{"compound": "HfZrTiNi3PdAs4", "space_group": "Pm", "method": "HSE06+SOC", "σ/τ (undoped, 300 K) [×10¹⁸ per Ω m s]": 18, "σ/τ (undoped, 600 K) [×10¹⁸ per Ω m s]": 20, "σ/τ (undoped, 900 K) [×10¹⁸ per Ω m s]": 23}
{"compound": "LiPr2(CN2)2F3", "space_group": "C2/c", "method": "r²SCAN", "isochoric specific heat capacity (298 K) [J/(g K)]": 0.521}
{"compound": "AgZn3GaS5", "space_group": "P1", "system": "hole-type charge carriers", "method": "HSE06+SOC", "S (600 K, doping 1e+18 cm⁻³) [uV/K]": 678, "S (600 K, doping 1e+19 cm⁻³) [uV/K]": 481, "S (600 K, doping 1e+20 cm⁻³) [uV/K]": 288, "S (600 K, doping 1e+21 cm⁻³) [uV/K]": 119}
{"compound": "SrSi7N10", "space_group": "Pc", "method": "r²SCAN", "phonon cut-off frequency ν_max [cm^-1]": 1219, "highest zone-centre LO frequency [cm^-1]": 1219, "mean phonon frequency [cm^-1]": 581, "first-moment Debye temperature [K]": 1115, "largest phonon DOS gap [cm^-1]": 15, "ZPE [meV/atom]": 108.1}
{"compound": "Mg30MnFeO32", "space_group": "Pmmm", "method": "r2SCAN+U", "vibrational contribution to the free energy at 50 K [meV/atom]": 73, "vibrational contribution to the free energy at 100 K [meV/atom]": 73, "vibrational contribution to the free energy at 200 K [meV/atom]": 68, "vibrational contribution to the free energy at 298 K [meV/atom]": 57, "vibrational contribution to the free energy at 600 K [meV/atom]": -12, "vibrational contribution to the free energy at 1000 K [meV/atom]": -158}
{"compound": "CaHfS3", "space_group": "Pnma", "system": "holes", "method": "HSE06+SOC", "S (600 K, doping 1e+18 cm⁻³) [uV/K]": 544, "S (600 K, doping 1e+19 cm⁻³) [uV/K]": 350, "S (600 K, doping 1e+20 cm⁻³) [uV/K]": 185, "S (600 K, doping 1e+21 cm⁻³) [uV/K]": 91}
{"compound": "Ba(IO3)2", "space_group": "C2/c", "system": "at 300 K", "method": "r²SCAN", "median mean free path of heat carriers [nm]": 11, "median group velocity of heat-carrying phonons [km/s]": 1.8, "median heat-carrier lifetime [ps]": 5.5}
{"compound": "double perovskite Sr2SmNbO6", "method": "r²SCAN", "electronic part of the relative permittivity (εel)": 4.29, "ionic dielectric constant": 30.2, "refractive index": 2.07, "double refraction": 0.014, "below-bandgap Fresnel reflectance": 0.122, "high-frequency polarizability α∞ [Å³ per formula unit]": 18.1}